ZrB2 (#191), Cr diffusing by the vacancy mechanism, substitutional on the Zr site, paired with V_Zr
functional: r2SCAN meta-GGA
net Bader charge of the Cr atom in the transition state: 0.85 e
magnetic moment of Cr at the transition state: 2.45 μB
saddle-point relaxation volume: -2.7 Å^3
d_min(Cr-B) at the TS: 2.34 Å
d_min(Cr-Zr) at the TS: 2.63 Å

one Cr atom adsorbed on a freestanding 1H-MoS2 monolayer bearing one upper-surface V_S, at 6% biaxial tension, in its adsorbed configuration, reached from the upper face
functional: r²SCAN+rVV10
electrons lost by Cr according to Bader charge analysis: 0.65 e
Cr magnetic moment (Hirshfeld): 4.03 μB
M_tot: 2 μB
distance of closest approach between Cr and Mo atoms: 2.74 Å